Computed values

ferroelectric orthorhombic hafnium oxide, complex formed by substitutional Sc on the Hf site and substitutional Ti on the Hf site (ScHf–TiHf), charge 0, spin 1/2, about C1 symmetry, nucleus: Ti with 7 O at 1.98 to 2.28 Å, part of the defect, 2.03 Å from the atom with the most spin by r2SCAN on HSE06 geometries (remark: transition-metal guests' couplings missed their lab check; a lower, rearranged state exists; the electron may be partly the host's own; the orbital term is left out, and may be large; in a test radical the isotropic part was over 25% off the all-electron value) → A_dip(⁴⁷Ti) (A∥ = A_iso + 2A_dip) -0.23 MHz
rutile TiO2 (space group P42/mnm), F on O's site next to F on O's site, charge 0, spin 1, about C2 symmetry, nucleus: Ti with 6 O at 2.00 to 2.03 Å, with the most spin, mean of 2 alike by hybrid DFT (HSE06) (remark: hardly checked against measurements for such a metal; the orbital term is left out, and may be large) → A_dip(⁴⁷Ti) (A∥ = A_iso + 2A_dip) 6.61 MHz